* bare copper(111), reaction HfCp(NMe2)3 → Hf(C5H5)(NMe2)2* + NMe2* (HfCp(NMe2)3 = (cyclopentadienyl)tris(dimethylamido)hafnium) at a full inhibitor layer of CF3COOH (bound by CF3COOH → C2O2F3* + ½ H2; 6.1 per nm²), A = 1.48 nm² per cell: r2SCAN+rVV10 (remark: not checked against measurements; a lower path may exist; from a constrained structure, not a true saddle; the adsorbed precursor is ionized, so this holds only at about one per cell; the inhibitors move aside, over an unknown barrier) surface reaction barrier starting from the adsorbed state 5.74 eV
* Si(100)-2×1:Cl, with a single Cl on every dimer atom, reaction Cl* + BuSH → SBu* + HCl (BuSH = butanethiol), A = 1.18 nm² per cell: r2SCAN+rVV10 (remark: this method missed its lab check on barriers; the saddle covers only part of the step) surface reaction barrier starting from the adsorbed state 0.73 eV, ΔETS (vs. separated reactants) 0.37 eV
* non-crystalline Al2O3 with 7.2 surface OH groups per square nanometer, reaction O-H* + RuO4 → O-RuO3(OH)*, A = 1.11 nm² per cell: HSE06-D3(BJ)//r2SCAN+rVV10 (remark: r2SCAN+rVV10 missed its lab check on barriers; includes a surface proton's move; one patch of a glass that a learned potential made; other bonds change too; the slab has a lower form) surface reaction barrier starting from the adsorbed state 1.47 eV
* amorphous SiO2 with 4.1 OH per nm², etch step (*O)3Si(OH) + HF(g) + NH3(g) → (*O)3SiF + H2O(g) + NH3(g) (HF replacing OH, with NH3 as the proton's relay), at a site where one Si atom starts bonded to O at 1.59, O at 1.61, O at 1.64, O at 1.65 Å, 1.45 nm² cell: HSE06-D3(BJ)//r2SCAN+rVV10 (remark: r2SCAN+rVV10 missed its lab check on barriers; one patch of a glass that a learned potential made; one site of one small amorphous model; the saddle covers only part of the step; the surface is metastable, as it has a lower form) E(TS) − E(adsorbed state) 1.19 eV, apparent activation barrier relative to the separated reactants -0.57 eV, transition-state energy relative to the adsorbed products 0.93 eV, maximum energy climb along the path through desorption, from any state to a later one 1.47 eV
* clean Ge(001)-2×1, reaction AsH3(g) → AsH2* + H* (dissociative adsorption; AsH2 goes to the Ge atom and H to the Sn atom) at neighbouring atoms of two dimers in one row (bare Ge and bare Sn), 2.56 nm² cell: r2SCAN+rVV10 (remark: this method missed its lab check on barriers; the adsorbed state is at another site) barrier height referenced to the adsorbed state 0.64 eV
* Mo(110) with a terrace F coverage of 3.6 nm⁻², etch step *MoO + *F → MoOF(g) (the Mo is an adatom, and takes F from the terrace), surface area of 1.12 nm² per cell: r2SCAN+rVV10 (remark: not checked against measurements) energy barrier 0.40 eV, transition-state energy relative to the adsorbed products 0.61 eV
* clean Ge(001)-(2×1), reaction SiH2Cl2(g) → SiHCl2* + H* (dissociative adsorption) at the two atoms of one dimer (bare Ge and bare Ge), A = 2.56 nm² per surface cell: HSE06-D3(BJ)//r2SCAN+rVV10 (remark: r2SCAN+rVV10 missed its lab check on barriers) barrier height referenced to the adsorbed state 0.58 eV, relative energy of the transition state (zero = separated reactants) -0.01 eV, activation energy of the reverse reaction 1.80 eV, effective energy barrier (largest climb from any state to any later state on the path) 0.58 eV
* (OH + H)/Si0.5Ge0.5(100) (one Si–OH and one Ge–H per dimer, alternate sides of the row), etch step (*Ge)(*GeH)(*Si)Si(OH) + HF(g) + H2O(g) → (*Ge)(*GeH)(*Si)SiF + H2O(g) + H2O(g) (HF replacing OH, with H2O as the proton's relay), initial d(Si–O) = 1.66 Å, d(Si–Si) = 2.36 Å, d(Si–Ge) = 2.40 and 2.47 Å at the reacting Si, 1.66 Å bond cleaved, 1.22 nm² supercell: HSE06-D3(BJ)//r2SCAN+rVV10 with a CCSD(T) cluster correction (remark: r2SCAN+rVV10 missed its lab check on barriers; one random arrangement of the alloy; the saddle covers only part of the step) E_act (adsorbed reactants → TS) 0.67 eV, transition state energy ETS referenced to the free reactants -0.45 eV, backward activation energy Ea,b (adsorbed products as reference) 0.64 eV, overall activation barrier including desorption (largest uphill energy difference from any state to a later one) 0.74 eV
* clean TiN (100) facet, reaction [C2H3O2]* + Zr(NMe2)4 → NMe2* + [C2H3O2]Zr(NMe2)3* (Zr(NMe2)4 = tetrakis(dimethylamido)zirconium) at a full inhibitor layer of acetic acid (bound by AcOH → C2H3O2* + ½ H2; 5.6 per nm²), A = 1.78 nm² per cell: r2SCAN+rVV10 (remark: not checked against measurements; a higher saddle may lie on the way; an unconfirmed saddle; its electronic state is in doubt) surface reaction barrier starting from the adsorbed state 1.96 eV
* AlN(0001) slab in which three of every four top aluminum atoms carry NH2 and the fourth carries NH3, reaction N-H* + SiMe3(NMe2) → N-SiMe3* + HNMe2 (SiMe3(NMe2) = (dimethylamino)trimethylsilane), A = 1.00 nm² per cell: HSE06-D3(BJ)//r2SCAN+rVV10 (remark: r2SCAN+rVV10 missed its lab check on barriers; a lower path may exist; the polar slab has an unscreened field) surface reaction barrier starting from the adsorbed state 2.74 eV, ΔETS (vs. separated reactants) 2.10 eV
* Ta2O5 (amorphous), reaction Ta-O + H2O → Ta-OH + H-O of one molecule with one Ta-O bond, via the lowest-energy TS located among the bonds studied: r2SCAN on r2SCAN+rVV10 geometries (remark: barely checked against measurements; a learned potential made the glass; probably about 0.2 eV too low, to judge by coupled cluster on molecules; the search is unsure in glasses with a metal; the attacked bond doesn't fully break; includes the molecule's move from another atom, where it may react more easily) barrier height from the molecule's lowest-energy configuration adjacent to the bond 0.37 eV
* bare Ru(0001), reaction HfCpCl3 → Hf(C5H5)Cl2* + Cl* (HfCpCl3 = trichloro(cyclopentadienyl)hafnium), 1.01 nm² cell: RPBE//r2SCAN+rVV10 (remark: r2SCAN+rVV10 missed its lab check on barriers; the adsorbed molecule has a nearly broken bond) surface reaction barrier starting from the adsorbed state 0.37 eV
* fluorinated anatase TiO2(001), with 4.7 terminal F per nm², etch step *TiF + *O + HF(g) + H2O(g) → *TiF-F + *O-H + H2O(g) (HF splitting its H-F bond over TiF and O, with H2O as the proton's relay), 1.28 nm² cell: RPBE//r2SCAN+rVV10 (remark: not checked against measurements; a barrierless path may exist; a higher saddle may lie on the way; the saddle covers only a later part of the step) Ea from the initial state of the path 0.11 eV, apparent activation barrier relative to the separated reactants -0.11 eV, maximum energy climb along the path through desorption, from any state to a later one 0.31 eV
* m-HfO2(-111) surface with mixed hydroxylation, 2.3 bridging and 2.3 terminal OH per nm², reaction O-H* + SiMe3(NMe2) → O-SiMe3* + HNMe2 (first ligand exchange), A = 1.31 nm² per surface cell: HSE06-D3(BJ)//r2SCAN+rVV10 (remark: r2SCAN+rVV10 missed its lab check on barriers; other bonds change too; the barrier may be largely the molecule's release from another site) barrier height referenced to the adsorbed state 0.81 eV, relative energy of the transition state (zero = separated reactants) -0.51 eV, energy barrier of the reverse surface reaction, from adsorbed products 1.14 eV, overall barrier height, largest energy difference between any state and a later, higher one, counting desorption 0.81 eV
* amorphous Si3N4 with 4.3 NH2 and 4.3 NH per 100 Å² of surface, reaction N-H* + CoCp2 → N-Co(C5H5)* + CpH (CoCp2 = bis(cyclopentadienyl)cobalt), A = 1.16 nm² per cell: r2SCAN+rVV10 (remark: this method missed its lab check on barriers; a lower path may exist; a spin crossing wasn't calculated; its edge-sharing tetrahedra may be unusually reactive; one patch of a glass that a learned potential made; the slab has a lower form) surface reaction barrier starting from the adsorbed state 1.44 eV, ΔETS (vs. separated reactants) 0.70 eV
* ZrO2(-111) (monoclinic, fluorinated surface, 18.0 F/nm²), ligand transfer F* + BCl3 → Cl* + BFCl2, which hands Cl to a top Zr atom (originally bonded to 5 F and 3 O; already with 2 Cl in place of as many F), surface area of 1.33 nm² per cell: ωB97M-V//r2SCAN+rVV10 (remark: r2SCAN+rVV10 missed its lab check on barriers; a surface atom is also pulled from its site; the starting surface has a lower form; the surface is metastable, as it has a lower form) E(TS) − E(adsorbed state) 0.97 eV, apparent activation barrier relative to the separated reactants 0.42 eV, transition-state energy relative to the adsorbed products 0.70 eV, maximum energy climb along the path through desorption, from any state to a later one 0.97 eV